Computed values

* triclinic Al1 Cu2 S3 Se1 Tl1 (space group P1): r2SCAN+SOC cell volume per atom 21.0 Å^3/atom
* tetragonal Ge3 Si1 (space group P-4m2): r2SCAN-L computed band gap 0.50 eV
* trigonal Be5 Cd1 Te6 (space group P31m): GW (G0W0 from PBEsol) computed band gap 2.80 eV
* Zr2Sb2S (space group I4/mmm): PET-MAD-S 1.6 (machine-learned potential) (remark: doubtful: it relaxed to a cell whose proportions differ from the given one's by over 8%) cell volume per atom 39.5 Å^3/atom
* YNbP2 (space group R-3m): PBEsol formation energy -1.21 eV per atom
* AgTlGeBr6 (space group P312): r2SCAN+SOC formation energy -0.68 eV per atom
* cubic Ba4 S3 Se1 (space group Pm-3m): PBEsol CBM effective mass 0.42 m_0
* tetragonal O6 Sc1 Ta1 Zr1 (space group P42nm): LDA (remark: doubtful: it includes the strain energy of another functional's geometry) formation energy -3.62 eV per atom
* tetragonal Co1 Mn2 Ni1 (space group P4/mmm): PET-OMat-S (machine-learned potential) max. Γ phonon freq. (computed cell) 284.4 cm-1, mixing energy relative to NiMn and CoMn in the Pm-3m structure -1.440 meV atom⁻¹
* Mn2OsC6As6 (space group P-31m): r2SCAN ρ 4.136 g/cm^3, mean nearest-neighbor separation 1.871 Å, lattice parameter a 7.431 Å, c 6.898 Å, ⟨d_NN⟩ (Os site, 6-fold coordination) 1.996 Å
* TiTaCoAl5 (space group P4/mmm): r2SCAN (remark: not the ground state) formation energy -0.27 eV per atom
* Rb4GaBr5 (space group I4), on the lattice of K4GaBr5: LAK computed E_g (direct) 3.798 eV